PET-MAD-S 1.6+D3(BJ) (machine-learned potential) gives CaSnF4 (P4/nmm) a formation enthalpy of -3.28 eV/atom.
MACE-MPA-0 (machine-learned potential) predicts that NaFeNb2O6 (P4/mmm) has a bulk elastic modulus of 182 GPa.